First-principles data

Compound, Symmetry, System, Theory, Remark, Electron effective mass [m_e]
HfMoO5, "Pm, no. 6", -1.5% biaxial strain in the (001) plane, GGA-PBE, "doubtful: the k-points may have missed a band edge, or a crossing of bands", 0.67
PbIn2ZrO6, "R32, no. 155", -, TPSS, -, 0.85
HgCd4Te5, "I-4, no. 82", -, LAK, -, 0.08
spinel magnesium orthogermanate, -, -1% biaxial strain in the (110) plane, GLLB-SC, -, 0.41
K3Ca2SbO6, Fddd, -, GGA-PBEsol, -, 0.44
Cs2ClBr, "P4/mmm, no. 123", "+3% biaxial strain in the (001) plane, other dimensions held", PBEsol+D3(BJ), -, 0.33
γ-HMnO2, "P2_1/c, no. 14", at 4 GPa, PBE+U, -, 1.56
GaAlP2, "R3m, no. 160", at 6 GPa, GGA-PBEsol, "doubtful: the k-points may have missed a band edge, or a crossing of bands", 0.36
Ag2PbO2, C2/c, -4.5% biaxial strain in the (001) plane, GGA-PBE, -, 0.50
GeSi2N4, "Pm, no. 6", "-3% uniaxial strain along [001], other dimensions held", GGA-PBE, -, 0.43
HZO, "P-4m2, no. 115", -, r²SCAN, -, 0.84
Rb2KVO8, "I-42m, no. 121", -, GGA-PBEsol, -, 3.48
YInGa2O6, P-3m1, +3% biaxial strain in the (0001) plane, GGA-PBE, -, 0.30
Mo2TeS3, "Cm, no. 8", +1% uniaxial strain along [001], PBE+D3(BJ), -, 0.59
Al3InN4, Pm-3m, -, GGA-PBEsol, -, 0.35
SnSi4C5, I-4, -, GGA-PBEsol, doubtful, 0.31
ScAl3O6, "Cm, no. 8", -, WC, doubtful, 1.07
ScInO3, "R3c, no. 161", +1.5% biaxial strain in the (10-10) plane, GGA-PBEsol, -, 0.39
ZrGe2O6, "C222, no. 21", on the lattice of TiGe2O6, GGA-PBE, doubtful, 0.76
Li2VCo3O8, "R3m, no. 160", -, GGA-PBE, -, 5.42
ScPtSb, "F-43m, no. 216", on the lattice of ScNiSb, rev-vdW-DF2, -, 1.12
InAlN2, "Cm, no. 8", +1.6% biaxial strain in the (001) plane, GGA-PBEsol, -, 0.15
HgBe3S2Se2, "Pmm2, no. 25", -1% biaxial strain in the (010) plane, r²SCAN, -, 0.30
MgHgZn2Te4, "P-4m2, no. 115", -, PBE+D3, -, 0.08
W2Mo2Se5Te3, "P3m1, no. 156", -, PBE+D3(BJ), doubtful: the gap is so narrow that the bands may be inverted, 0.78
Sn4S3Se5, "Cm, no. 8", -1% biaxial strain in the (100) plane, LDA, doubtful, 0.26
BaPbHf2O6, "Pmm2, no. 25", +0.8% uniaxial strain along [001], GGA-PBE, -, 0.93
Al6P5As, P3m1, -, r2SCAN+rVV10, -, 0.34
tetragonal lithium indium oxide, -, at 20 GPa, LDA, -, 0.36
TiGeSi2O8, Immm, +1% biaxial strain in the (100) plane, r²SCAN, -, 1.14
trirutile zinc tantalate, -, -, GGA-PBEsol, -, 0.92
GeSi2O6, "C2, no. 5", -4.5% biaxial strain in the (001) plane, PBE+D3, -, 0.51